Simulation summary

formula	space group	system	method	mean outward displacement of first-shell atoms from the defect site [Å]	maximum change in position of a host atom [Å]
ordered AlP0.2As0.6Sb0.2	#160	V(Al)^0 (next to 4 As), 40 atoms/cell	LDA	-0.223	0.250
calcium metavanadate	#12	v(O)^0 (site 2 of 3), 27 atoms/cell	PBEsol	0.143	0.314
O6RuSr2Zr	#87	V(O)^0 (6-fold site), 30 atoms/cell	r2SCAN	-0.065	0.205
AlGa2N3	#186	V(Ga)^0 (site 2 of 2), 48 atoms/cell	PBE	0.182	0.227
jadeite (AlNaO6Si2)	#15	V(Al)^0, 40 atoms/cell	PBE	0.211	0.303
GaAl2PAs2	P3m1	neutral Al vacancy (next to 1 As and 3 P), 24-atom cell	PBEsol	-0.172	0.374
ordered In0.5Al0.5As0.5Sb0.5	#160	Sb(Al)^0, 28 atoms/cell	PBEsol	0.173	0.257
LaGdH6	R-3m	neutral La-on-Gd antisite, 32-atom cell	PBE	0.077	0.086
HfS8Sn3	#166	V(Sn)^0, 24 atoms/cell	r2SCAN	-0.186	0.822
HfN3Ti2	#164	Ti(Hf)^0, 24 atoms/cell	PBEsol	-0.033	0.040
PbMgSeTe	R3m	neutral Te-on-Mg antisite, 28-atom cell	r2SCAN	0.208	0.655
Ga2AlAs3	P3m1	neutral Al-on-Ga antisite (site 2 of 2), 24-atom cell	PBE	-0.013	0.013